First-principles data

According to r²SCAN+rVV10 with HSE06 band edges, a copper-site vacancy (V(Cu)) in strontium copper antimonide (SrCuSb) (No. 194) (in the growth that favours it most) (remark: Its formation energy is below zero at every Fermi level, so either the crystal takes up this defect in bulk, or a competing phase that would limit it isn't listed) has a formation energy for EF in the middle of the band gap of -0.30 eV.